Computed values

We ran DFT-r2SCAN on the (001) surface of Ti2Pt2AlSb (space group I-42d, tetragonal) (top layer half a plane of Pt, then Ti2AlSb) and found that its tensile surface stress averaged over directions is 1.8 N/m.
When the (101) surface of CuInSe2 (space group P-4m2) (ending in CuIn over Se and, on the other side, ending in Se over Se and CuIn) is calculated with r2SCAN+rVV10, the mean surface energy is 0.68 J/m² and the mean tensile surface stress averaged over directions is 0.6 N/m.